DFT results

According to MS2, TiNiAl2 (Pmn21) has a N(E) within ~0.2 eV of EF of 0.698 states/eV per atom.

At the r²SCAN level, CaCo2Si4O12 (C2, No. 5) (remark: doubtful: differences from other cells or methods may come from unequal k-meshes, smearings or other settings) shows a maximum atom-resolved spin moment of 3.031 Bohr magnetons.

At the r²SCAN level, Co2VP2O9 (I4cm, No. 108) shows a maximum atom-resolved spin moment of 2.710 Bohr magnetons.

Experiment gives Ga0.6Al0.4Sb (alloy, F-43m) a band gap of 1.16 eV (300 K, cast ingot, p-type 8.6e17 to 2.8e18 cm-3, optical). According to GGA-PBE, ordered Ga0.6Al0.4Sb (C2, No. 5) has a computed energy band gap of 0.33 eV.

Experimentally, InP (F-43m) has a formation enthalpy of -88.7 kJ/mol (298 K). According to GGA-PBE, InP (R-3m) has a heat of formation of -0.13 eV per atom.

At the GGA-PBE level, ordered Hf0.75Zr0.25O2 (P-4m2, No. 115) ((110) in-plane biaxial strain of +2%) (remark: doubtful) shows an orientationally averaged effective hole mass (harmonic average) of 1.307 m_e.

According to GGA-PBE, strontium lead ruthenium oxide (Sr2PbRuO6) (P4/mmm, No. 123) has a N(E) within ~0.2 eV of EF of 0.302 states/eV per atom, a spin polarization near EF of -74.21 % and a maximum atom-resolved spin moment of 1.663 Bohr magnetons.

At the GGA-PBE level, LaTaP2Cl2 (R-3m, No. 166) shows an atomic volume of 23.2 A^3/atom.